{"compound": "Hf6 N5", "space_group": "C2/m", "method": "DFT (r2SCAN)", "average atomic basin volume of hafnium from Bader analysis [Å^3]": 13.1, "average atomic basin volume of nitrogen from Bader analysis [Å^3]": 12.0}
{"compound": "As1 Ge1 Te2 Zr2", "space_group": "P4̄m2", "method": "r2SCAN+rVV10", "elastic shear modulus [GPa]": 35.7, "Young's modulus (Y) [GPa]": 86.0, "Poisson ratio": 0.21, "volumetric mass density [g/cm³]": 6.84, "bulk modulus −V(∂P/∂V) [GPa]": 36.8, "elastic anisotropy index Aᵁ": 2.5}